Simulation summary

HSE06 predicts that C on As's site near the interface of Al2O3 on As-terminated In0.5Ga0.5As(001) (3.8 Å into the In0.5Ga0.5As from interface 1, the upper As-terminated (001) face of In0.5Ga0.5As against Al2O3) (remark: one site in one model; shallow levels aren't counted) has a q (E$_{VBM}$ ≤ E$_{F}$ ≤ E$_{CBM}$, In$_{0.5}$Ga$_{0.5}$As) of -1 e.